| compound | space group | case | theory | remark | result |
|---|---|---|---|---|---|
| low-k organosilicate glass (SiCOH) with a 1:3 CH3:Si ratio (Si$_{30}$C$_{10}$O$_{55}$H$_{30}$ supercell) | - | one triplet O2 molecule, at one cell's bottleneck, centred 1.77 Å from the nearest atom of the undisturbed glass, closest contact O to H 2.37 Å, at the transition state | r²SCAN+rVV10 | the glass is a bond-switching model; the search can miss sites where the gas takes an electron or reacts | maximum guest harmonic frequency in the frozen-host approximation 1640 cm⁻¹; 2nd highest harmonic eigenfrequency of the guest with the glass immobilised 200 cm⁻¹; rigid-host harmonic frequency ω of guest mode 3 (in descending order of frequency) 160 cm⁻¹; 4th highest harmonic normal-mode frequency of the gas species with the glass network fixed 140 cm⁻¹; 5th highest harmonic normal-mode frequency of the gas species with the glass network fixed 80 cm⁻¹ |
| InGaZnO4 | P2/m | F on O's site next to N on O's site, Ga and Zn ordered in rows, charge 0, on the O site with 2 Ga at 1.88 to 2.15 Å and 2 Zn at 1.97 Å and the O site with 2 Ga at 1.89 to 1.90 Å and 2 Zn at 1.99 to 2.34 Å, atom: F with 1 Ga at 1.92 Å and 2 Zn at 2.06 to 2.22 Å, part of the defect | r²SCAN ΔSCF | such values missed their lab check, which had only other elements | F 1s core-level shift with respect to F_O in the +1 charge state -0.33 eV; initial-state contribution to the F 1s core-level shift relative to substitutional F on the O site in charge state +1 -0.47 eV; final-state component of the F 1s CLS (vs. F_O with q = +1) 0.14 eV |
| pristine W(100) | - | one impact of a neutral 8 eV He atom, incident along the normal, on a line that passes 0.19 Å from W 1.5 Å below the top and 0.21 Å from W 4.7 Å below the top, slab at 0 K | r²SCAN molecular dynamics | one trajectory, not a mean | kinetic energy of the retained atoms at the end of the 111 fs run 0.29 eV; change in potential energy ΔU at the end of the trajectory, t = 111 fs 0.28 eV; cumulative energy removed by heat-bath damping at the end of the run (t = 111 fs) 0.02 eV |
| gaseous TaF5(C2H4)⁺ | - | doublet, in loosely held pieces, cation of: (ethylene)pentafluorotantalum | ωB97X-D3(BJ) | DFT may falsely share the charge between the ion's pieces | shortest d(Ta–F) 1.834 angstrom; shortest d(Ta–C) 3.999 angstrom |
| gas-phase dissociative ionization e⁻ + AlMe(AsH3) → AlMe + AsH3⁺ + 2 e⁻ | - | - | PBE0-D3(BJ)//ωB97X-D3(BJ) | not checked against measurements | thermodynamic threshold energy at 0 K 9.84 eV |
| a 4-atom Rh cluster on bare TiC(100) | - | lowest heaped or upright form | r²SCAN+rVV10 | - | minimum Rh-Rh interatomic distance in the cluster 2.46 angstrom; distance to the nearest surface C atom 1.91 angstrom; Q$_{Bader}$ of the cluster -0.54 e; Hirshfeld-partitioned net spin moment on the supported cluster 3.9 Bohr magnetons; E$_{adh}$, frozen free-cluster reference (positive = bound) 9.05 eV |
| In/Nb co-substituted Pca2₁ ZrO$_{2}$ (In on 3.12% of cation sites, Nb on 3.12% of cation sites) | - | stress-free, one quasi-random Zr30InNbO64 cell | r²SCAN+rVV10 | - | ε$_{r}$^S (static, mean) 25.4; static k value along the long a-axis at fixed strain 21.7; constant-strain static dielectric constant, b-axis component 27.3; κ along the polar axis c (static, fixed strain) 27.1 |
| the product complex of the gas-phase ligand exchange HfF4 + TiCl4 → HfClF3 + TiCl3F | - | singlet | ωB97X-D3(BJ) | - | entropy relative to the separated reactants at 298 K and 1 bar -141.6 J/(mol K); bond length d_F–Ti of the additional bond between the two reacting species 2.12 angstrom; F-Ti MBO (additional reactant–reactant bond) 0.32; Hirshfeld fragment charge (first reactant) -0.01 e |
| bare Cu(111) | - | reaction [C4H9S]* + Hf(NO3)4 → NO3* + [C4H9S]Hf(NO3)3 at a full inhibitor layer of butanethiol (bound by BuSH → C4H9S* + ½ H2; 6.1 per nm²), less one molecule per cell,, 1.48 nm² cell | r²SCAN+rVV10 | not checked against measurements | reaction energy from the separated reactants to the separated products 1.51 eV |
| cubic ScAl | #221 | Al-on-Sc antisite defect | r2SCAN | - | Ω$_{rel}$ (supercell size: 108 sites) -5.4 Å³; Bader net charge of the aluminum atom in the antisite defect -0.21 e |
| gas-phase reaction Pt(PF3)4 → Pt(PF3)3 + PF3 | - | - | ωB97M(2)//PBE0-D3(BJ) | not checked against measurements | bond strength as the dissociation enthalpy at T = 298 K 123.7 kJ mol⁻¹ |
| C2/m β-Ga$_{2}$O$_{3}$ as a free-standing ($\bar{2}$01) film of 6 cation layers | - | indexed on a 12.2 × 3.0 × 5.8 Å cell, 2×1 cell, with 4 H2O taken up on each face per 45 Å² cell | one-shot HSE06 on r²SCAN+rVV10 orbitals and geometries | this method missed its lab check; some molecules are loosely bound and turn easily; sensitive to the arrangement of H; the k-mesh can miss a band edge | bulk-referenced ionization potential (average of the two surfaces) 7.96 eV |
| isolated GeO$_{2}$(001) slab of 6 cation planes built from the α-PbO$_{2}$-like Pbcn phase | - | indexed on a 4.3 × 5.3 × 4.8 Å cell, bare | r²SCAN+rVV10 | this method missed its lab check | expansion (+) or contraction (−) of the 1–2 cation layer spacing relative to bulk (numbering starts at the outermost layer, both faces averaged) 1.9 %; expansion (+) or contraction (−) of the 2–3 cation layer spacing relative to bulk (numbering starts at the outermost layer, both faces averaged) 0.7 %; expansion (+) or contraction (−) of the 3–4 cation layer spacing relative to bulk (numbering starts at the outermost layer, both faces averaged) -0.3 % |
| a-SiO$_{2}$ with 4.1 surface OH sites per nm² | - | band of the antisymmetric C-H stretch of CH3 bonded to N (mixed with the antisymmetric C-H stretch of CH3 bonded to Si; the lower in wavenumber of 2 such; one mode per cell) at the reacting site before the step O-H* + O-SiMe2(NMe2)* → (O)2SiMe2* + HNMe2 (earlier: SiMe2(NMe2)2 binds at O-H and loses NMe2 as HNMe2), 1.5 nm² cell | rev-vdW-DF2 | such values missed their lab check in r2SCAN+rVV10; one small patch, and a learned potential made the glass | harmonic vibrational frequency 3013 cm⁻¹ |
| 2×1-reconstructed Si(001), otherwise H-terminated | - | reaction I* + H* → HI(g) (recombinative desorption) at facing atoms of two dimer rows (Si-I and Ge-H), 2.36 nm² cell | HSE06-D3(BJ)//r²SCAN+rVV10 | not checked against measurements; a state with two lone dangling bonds may have a lower, spin-polarized form | reaction energy to the separated products 3.14 eV |
| inward C diffusion at Rh(100) | - | 1.7 C atoms/nm², from its most stable site on the surface to that up to 2.15 Å deep | rev-vdW-DF2 | - | overall activation energy (no ZPE) 1.91 eV; change in the energy barrier on including zero-point energy -0.01 eV; kinetic prefactor (300 °C) 6.2e+12 s⁻¹ |